Calculated properties

Cu2O (red copper oxide) (space group P21/m, no. 11) by r2SCAN => 400–700 nm absorption cross section per volume of a sphere in water in the small-particle limit 11 μm²/μm³, 700–1350 nm absorption cross section per volume of a sphere in water in the small-particle limit 3.4 μm²/μm³
Ti6Sn2O (space group I4/mmm, no. 139) by r2SCAN (remark: elastically unstable) => elastic constant C11 246 GPa, elastic constant C12 33.6 GPa, elastic constant C13 101 GPa, elastic constant C33 181 GPa, elastic constant C44 70.4 GPa, elastic constant C66 -4.4 GPa
Fe5Al2 (space group R-3m) by r2SCAN => net spin moment 1.73 μB/atom
CrMo2Se2S4 (space group R3m, no. 160) by r2SCAN+rVV10 shifted to the HSE06 gap => long-wavelength refractive index 3.99, optical dielectric constant 15.9, real refractive index (589 nm) 4.14, birefringence Δn at long wavelengths 1.366, Δn(589 nm) 1.148, energy at which direct absorption first reaches 1 per micrometre 0.79 eV
CaNiRuAs2 (space group I-4m2, no. 119) by r2SCAN => calculated energy gap 0.00 eV
C9H16BF4FeN5O3 (space group Cc, no. 9) by r2SCAN+rVV10 => calculated energy gap 1.62 eV
NiCu4Zn4 (space group I4/mmm, no. 139) by r2SCAN => Bader volume averaged over Ni sites 12.5 Å³, Bader volume averaged over Cu sites 12.2 Å³, Bader volume averaged over Zn sites 12.0 Å³
ZrCu2 (space group I4/mmm) by r2SCAN => g(E_F) 0.37 per eV per atom
Mg5Ag4Zn2 (space group P-1, no. 2) by r2SCAN => mean atomic volume 17.8 Å3/atom
C12H13NO (space group P21) by r2SCAN+rVV10 => elastic shear modulus 5.8 GPa, Young modulus 15.0 GPa, Poisson's ratio (μ) 0.30, density 1.34 g cm⁻³, hydrostatic bulk modulus 12.2 GPa, elastic anisotropy index Aᵁ 0.95
MnH2S2 (space group C2/m, no. 12) by r2SCAN+rVV10 => Bader volume averaged over Mn sites 8.8 Å³, Bader volume averaged over H sites 10.2 Å³, Bader volume averaged over S sites 25.2 Å³
BaVSbO6 (space group P-31c, no. 163) by r2SCAN => elastic constant C11 211 GPa, elastic constant C12 115 GPa, elastic constant C13 52.1 GPa, elastic constant C33 106 GPa, elastic constant C44 33.3 GPa, elastic constant C15 19.4 GPa